Calculated properties

- tetragonal MnRh$_{2}$Sn [I4/mmm]: HSE06 ΔE$_{f}$ -0.78 eV per atom
- orthorhombic NaCa$_{2}$TaO$_{5}$ [Immm]: r²SCAN density ρ 4.792 g cm⁻³, mean nearest-neighbor separation 2.142 Å, unit cell dimension a 3.918 Å, unit cell dimension b 5.833 Å, lattice parameter c 11.04 Å, Na-site bond length averaged over the 10 nearest neighbours 2.917 Å
- tetragonal Zr$_{2}$NbAu [P4/mmm]: r²SCAN unit cell dimension a 3.449 Å, lattice parameter c 6.716 Å, density ρ 9.820 g cm⁻³, mean nearest-neighbor separation 2.950 Å
- tetragonal CdGa$_{2}$O$_{4}$ [P-42m]: r²SCAN (remark: without LO-TO splitting) highest Γ-point phonon frequency 685 cm⁻¹
- hexagonal YScCTe [P6$_{3}$mc]: r²SCAN D(E) averaged from about 0.2 eV below to about 0.2 eV above E$_{F}$ 0.157 states/eV per atom
- tetragonal Sc$_{2}$HfGa$_{5}$ [I4mm]: LDA (VWN) D(E) averaged from about 0.2 eV below to about 0.2 eV above E$_{F}$ 0.494 states/eV per atom
- HgB2C8N8 [P-3m1], +3% biaxial strain in the (0001) plane: HSE06+D3 (0001) out-of-plane strain -1.565 %
- InGaB2N4 [I-42m], +1.6% uniaxial strain along [001]: HSE06 calculated smallest direct gap 3.155 eV
- orthorhombic BaMg$_{2}$SeS$_{2}$ [Immm], +1.5% [001] uniaxial strain: PET-OMat-S+D3(BJ) (machine-learned potential) volume per atom 23.8 Å3/atom
- CrSiTe3 [R-3], +1.6% uniaxial strain along [1-100]: r2SCAN+D3(BJ) unit cell dimension a 6.873 Å, lattice parameter c 20.68 Å, density ρ 5.504 g cm⁻³, mean nearest-neighbor separation 2.523 Å, shortest Si–neighbor distance in the first coordination shell 2.269 Å, longest Si–neighbour distance in the first coordination sphere 2.526 Å [observed: unstrained CrSiTe3 (hexagonal, R-3): a = 6.758 Å, density = 5.621 g/cm³ (calculated from X-ray cell)]
- Cd5SeTe4 [R3m]: r²SCAN volume per atom 33.9 Å3/atom
- orthorhombic Zn$_{3}$Ag [Cmmm]: r2SCAN+D3(BJ) volume per atom 14.5 Å3/atom